Simulation summary

According to r2SCAN, the O vacancy neighboring H in an interstitial position in alpha-Al2O3 [R-3c] (charge +1, C2 symmetry, local vibrational mode: the highest of 3) (remark: the H fills the vacancy) has a harmonic vibrational frequency of 1262 cm-1 and a wavenumber ν̃ in the harmonic approximation for ²H on the defect's H site of 927 cm-1.
At the LAK on r²SCAN geometries level, a Zn atom (bonded to 4 O; 3.82 Å from the defect) at an O vacancy holding two H (charge 0; as two H on metals; the missing O was bonded to 2 In and 1 Ga; nearest metals Ga at 1.9 Å, In at 2.3 Å, In at 2.3 Å, In at 3.5 Å and Zn at 4.0 Å) in a-InGaZnO4 (low density, 4.75 g/cc) (remark: such values missed their lab check; a learned potential made the glass) shows a zinc-67 quadrupolar coupling C_Q of 22.4 MHz.
At the rev-vdW-DF2 level, EtOH adsorbed on W(110), with half a layer of O in threefold hollows (2×1) (molecular adsorption, coverage 0.88 nm⁻²) shows a closest bonding distance of adsorbate O to surface W of 2.37 Å.
At the optB88-vdW//rev-vdW-DF2 level, the reaction Ru(cod)(CO)3(g) + 1/9 (CH3)3CNH2(g) → Ru(s) + 59/18 CH3CCH(g) + 3/2 CO2(g) + 1/9 HCN(g) (cod: 1,5-cyclooctadiene) (remark: this method missed its lab check, putting depositions too far uphill) shows a ΔEel for the reaction of 4.96 eV, a ΔG at 200 °C with each gas at 1 bar of 1.50 eV, a ΔG at 300 °C with each gas at 1 bar of 0.85 eV and a ΔG at 400 °C with each gas at 1 bar of 0.20 eV.
According to r²SCAN+rVV10//rev-vdW-DF2, the reaction Al(C2H5)3* + Ti(CH3)Cl3* → Al(C2H5)3Cl* + Ti(CH3)Cl2* on Al-terminated γ-TiAl(110) (remark: the same calculation in rev-vdW-DF2 missed its lab check; the saddle is only one stage's, and another may be higher; DFT didn't follow the whole path; the slab's lower magnetic state isn't used) has an activation barrier with respect to the separately adsorbed reactants of 1.01 eV.
According to ωB97X-D3(BJ), gaseous WCl5(PMe3)⁻ (triplet, anion of: pentachloro(trimethylphosphine)tungsten) has a highest chlorine atomic spin population (Hirshfeld) of 0.12 and a Hirshfeld α − β electron population of the P(CH₃)₃ ligand of 0.09.
According to HSE06-D3(BJ)//r²SCAN+rVV10, the reaction SiH3* → SiH2* + H* (decomposition of an adsorbed fragment; the group's H moves to a surface Si atom that is three or more bonds from its site, and its Si atom bonds to a surface Si atom that is bonded to its site) at the two atoms of one dimer (Si-SiH3 and Si-H) on otherwise clean Si(001)-2×1 with one C atom at the nearest like top-layer site not bonded to the site (A = 2.36 nm² per surface cell) (remark: r2SCAN+rVV10 missed its lab check on barriers; a bare dimer is flat rather than buckled in some state; a lower path may exist; a spin crossing wasn't calculated; a structure isn't fully relaxed; its electronic state is in doubt; the product isn't quite the equation's) has a reverse barrier from an intermediate of 0.41 eV.
At the ωB97M-V/C-PCM//B3LYP-D4 level, the aqueous cleavage of the Si-O bond of Si(OH)F2-OSiH3 (a cluster model of SiO2) by water (3 further explicit waters, in pure water, associative path) (remark: this method missed its lab check; in ωB97M-V/SMD it lies below a neighboring minimum, so is no barrier from that side) shows a relative free energy of the second transition structure (H transfer) at 25 °C, with the sum of the isolated reactants set to zero of 35.3 kJ/mol.
According to RPBE + defect scattering theory, H in an interstitial position in TiSi [Pnma] (remark: not checked against measurements; only the initial slope, as a whole at.% may add far less; may not be converged with the cell's size) has an isotropic average of the dilute-limit defect resistivity per at.% of 5.01 μΩ cm per at.%.
According to r²SCAN ΔSCF, an In atom (neighbours O at 2.11, 2.12, 2.15 and 2.19 Å; H at 1.80 Å; nearest metal Zn at 3.00 Å; 1.8 Å from the defect) at interstitial H (charge -1; as H on metal; nearest metals In at 1.8 Å, Zn at 2.0 Å, In at 2.8 Å, Ga at 2.9 Å and Zn at 3.2 Å) in amorphous In-Ga-Zn oxide (In:Ga:Zn = 1:3:2) (remark: not checked against measurements; a learned potential made the glass; usually not the lowest form at this charge; without the cell's charged background, about 0.2 eV higher per unit of positive charge) has an In 3d binding energy relative to the average for indium in the defect-free film of -0.23 eV.
At the HSE06-D3(BJ)//r²SCAN+rVV10 level, the reaction MoOCl3* + H2 → MoHOCl2* + HCl on O-MoOCl3*-bearing amorphous SiO2 surface with 4.1 OH per nm², made by O-H* + MoOCl4 → O-MoOCl3* + HCl (A = 1.45 nm² per cell) (remark: not checked against measurements; one patch of a glass that a learned potential made; the slab has a lower form) shows an ETS − EIS, with the adsorbed state as initial state (IS) of 1.26 eV, an apparent barrier (transition state vs. separated reactants) of 1.22 eV, a ΔE_rxn (separated reactants → adsorbed products) of 0.43 eV, a ΔE, separated reactants → separated products of 0.84 eV and a by-product desorption energy of 0.42 eV.
At the rev-vdW-DF2 level, the reaction cyclo[C(CH2CH3)(SiH2)CHCHCHCH]* → cyclo[C(CH2CH3)(SiH)CHCHCHCH]* + H* on Si-terminated CoSi2(111) (remark: not checked against measurements) shows a reaction energy E_rxn, non-interacting separate adsorbates of -0.42 eV.
At the transition-state theory with Eckart tunneling on ωB97M-V//ωB97X-D3(BJ) level, the gas-phase reaction HfI4 + SiH3NHSiH3 → Hf(N(SiH3)2)I3 + HI (second reactant: a molecular model of an imide bridge; surface modeled: silicon nitride) (remark: not checked against measurements; another of the model's groups binds in the highest saddle, which may lie too low) shows a log10 rate constant (cm3 molecule-1 s-1, 100 °C, high-P limit) of -24.2, a log10 rate constant (cm3 molecule-1 s-1, 200 °C, high-P limit) of -22.3, a log10 rate constant (cm3 molecule-1 s-1, 300 °C, high-P limit) of -21.0 and a log10 rate constant (cm3 molecule-1 s-1, 400 °C, high-P limit) of -20.1.
According to PBE0-D3(BJ)/SMD//B3LYP-D4 with 12 explicit outer waters, ligand substitution in water (C2H6O7P2²⁻ + [Sc(H2O)7]³⁺ ⇌ [Sc(C2H6O7P2)(H2O)5]⁺ + 2 H2O) (ligand, in any protonation state: 1-hydroxyethane-1,1-diphosphonate) (remark: the same calculation in ωB97M-V/SMD missed its lab check; the method's mean absolute error on like measurements is 2.2 log units) has a decadic logarithm of the complexation constant at 25 °C of 11.4.
According to B2GP-PLYP-D3(BJ)//ωB97X-D3(BJ), the gas-phase dissociative ionization e⁻ + Nb(NtBu)H3 → Nb(NtBu)H2 + H⁺ + 2 e⁻ (remark: not checked against measurements) has a thermochemical reaction threshold ΔE(0 K) of 16.61 eV.
According to PBE0-D3(BJ), the gas-phase reaction Cr(mmp)3 → Cr(mmp)2 + mmp (mmp: 1-methoxy-2-methyl-2-propoxo) has a shortest Cr-O distance to the leaving ligand in the reactant of 1.921 Å, a d_max(Cr-O) to the leaving ligand in the reactant of 2.176 Å, a total Mayer-Wiberg bond order to the leaving ligand of 0.72, an atoms-in-molecules (AIM) charge on the leaving ligand in the reactant of -0.67 e and a De to unrelaxed fragments of 467 kJ/mol.
At the LDA level, NaCl-type Al0.75Sc0.25N with Gd substituting 12.5% of the cations (zero stress, one Al30Sc12Gd6N48 special quasirandom structure (SQS)) (remark: the same calculation in r2SCAN+rVV10 missed its lab check) shows a total energy relative to the wurtzite structure of 120.6 meV per formula unit.
According to PBEsol ΔSCF on r²SCAN+rVV10 geometries, a C atom (in CH3; bonded to 3 H, and to Si of the surface) of reacted AlMe2Cl (split into CH3AlCl2 (with Cl from the slab, with no bond to the surface) and CH3 (on Si)) on Si(100)-(2×1):Cl with Cl–Si–Si–Cl dimers (at a coverage of 0.85/nm²) (remark: its lab check passed, but had no case like this; other products may be lower) has a C 1s core ionization energy (relative to the vacuum level of the surface with no adsorbate, calibrated using one experimental peak) of 289.40 eV.
At the RPBE//r²SCAN+rVV10 level, the reaction GeCl2(g) → GeCl2* (addition to dangling bonds; the Ge atom bridges the two sites) at the two atoms of one dimer (bare Ge and bare Ge) on otherwise H-covered Ge(001) with a (2×1) reconstruction (A = 2.56 nm² per surface cell) (remark: not checked against measurements; one of the step's bonds has already formed) shows a binding energy before reaction (negative if bound) of -0.19 eV.
At the HISS level, interstitial H near the interface of Al2O3 on As-terminated In0.5Ga0.5As(001) (0.3 Å into the amorphous Al2O3 from interface 2, the lower As-terminated (001) face of In0.5Ga0.5As against Al2O3, bonded to 1 O at charge +1, bonded to 2 Al at charge -1) (remark: one site in one model; a metastable level in HSE06; includes a wider rearrangement of the stack; the H stays a proton, with its electrons on the stack's own atoms; its depth differs with its charge; the same calculation in HSE06 missed its lab check) shows a trap energy ET − EV for the 0/-1 transition, with respect to the In0.5Ga0.5As valence band of 0.39 eV.
At the HSE06//r²SCAN+rVV10 level, the reaction O(surface) + Cl2(g) → 2 Cl(surface) + 1/2 O2(g) on initially clean m-HfO2(001) after O → 2 Cl exchange at 2.8 O/nm² (rearranged structure) (surface area of 1.05 nm² per cell) (remark: not checked against measurements; a rebuilt layer, which a real surface needn't reach) shows a mean ΔE_rxn from zero up to this coverage of -0.98 eV.
At the LC-ωPBE-D3(BJ)/SMD//B3LYP-D4 level, the splitting of the silicon–oxygen bond of SiF3-OGe(OH)3, a cluster mimicking the oxide formed from SiGe, by a water molecule in aqueous solution (model with 3 extra explicit waters, reacting associatively in pure water) (remark: this method missed its lab check; the change with temperature is unreliable) shows a decadic logarithm of the Eyring–Polanyi rate per bond in s⁻¹ at 80 °C in neat water of 6.7 and a decadic logarithm of the Eyring–Polanyi rate per bond in s⁻¹ at 160 °C in neat water of 6.1.
According to rev-vdW-DF2, the reaction N2* → 2 N* on Rh(111) precovered with 7.0 Cl per nm² (1.01 nm² cell) (remark: this method missed its lab check on clean surfaces' barriers; the layer rearranges into a higher form than its reference, and a lower one may exist; it binds differently on the clean surface) has a ΔETS relative to the clean surface (gas-phase reference for both) of 1.56 eV.
At the PBE0-D3(BJ)//ωB97X-D3(BJ) level, the gas-phase dissociative electron attachment e⁻ + MoO2ClBr → MoO2Br + Cl⁻ (remark: not checked against measurements) shows a thermochemical reaction threshold ΔE(0 K) of 0.69 eV.
According to rev-vdW-DF2, CH3CH2CH2* ⟶ CH3CH2CH* + H* at the Si-terminated (011) facet of PtSi (lattice constants b < a < c) (remark: not checked against measurements) has a reaction energy E_rxn, non-interacting separate adsorbates of 0.75 eV.
At the ωB97M-V//r²SCAN+rVV10 level, the etch reaction CaF2(s) + Hhfac(g) → CaF(hfac)(g) + HF(g) of bulk CaF2 [Fm-3m] (remark: only r2SCAN+rVV10 has a lab check's verdict) shows an overall energy of reaction per atom etched of 3.70 eV.
At the r²SCAN + SOC level, Pt2Mo-type VNi2 [Immm] (remark: not checked against measurements) shows a product of bulk resistivity and electron mean free path for current along a, with constant mean free path of 4.22 ×10⁻¹⁶ Ω m², a b-axis ρ₀λ figure of merit in the constant-mean-free-path approximation of 6.62 ×10⁻¹⁶ Ω m², a ρ₀λ product along c (constant mean free path approximation) of 19.9 ×10⁻¹⁶ Ω m² and an orientation-averaged ρ₀λ figure of merit in the constant-mean-free-path approximation of 6.85 ×10⁻¹⁶ Ω m².
According to PBE0-D3(BJ)//ωB97X-D3(BJ), the gas-phase ion-pair formation e⁻ + HfCl3(dmp) → HfCl2(dmp)⁺ + Cl⁻ + e⁻ (dmp: 3-dimethylaminopropyl) (remark: not checked against measurements) has a thermochemical reaction threshold ΔE(0 K) of 6.93 eV.
According to ωB97M-V//ωB97X-D3(BJ), the reactant complex of the gas-phase addition MoO2I2 + HCHO → Mo(HCOO)(OH)I2 (singlet) (remark: not checked against measurements) has an enthalpy relative to the separated reactants at 298 K of -30.0 kJ/mol.
According to r²SCAN+rVV10, a free-standing (001) film of 5 cation layers cut from α-PbO2-type (Pbcn) TiO2 (indexed on a 4.5 × 5.5 × 4.9 Å cell, bare) (remark: not checked against measurements) has a magnitude of the lateral cation–anion polar displacement at the film's mid-thickness of 0.051 Å and an out-of-plane polar displacement of cations relative to anions at the film centre (magnitude) of 0.000 Å.
According to PBEsol on HSE06 geometries, Pt on Si's site in beta-Si3N4 [P63/m] (charge -3, spin 1/2, about C1 symmetry, nucleus: Si with 4 N at 1.66 to 1.77 Å, 3.26 Å from the atom with the most spin) has a spin density integrated over the atom's Voronoi cell of 0.009 electrons.
At the ωB97M-V/C-PCM//B3LYP-D4 level, Si-O bond breaking by HCl(aq) in SiO2 modeled as a Si(OH)3-OSi(OH)3 cluster (microsolvated by 3 additional waters, 1 M etchant with its components preassociated, direct no-adduct channel other than the lowest identified) (remark: this method missed its lab check) shows an effective activation Gibbs energy at 25 °C (maximum rise above the lowest preceding minimum, reactants included) of 85.8 kJ/mol.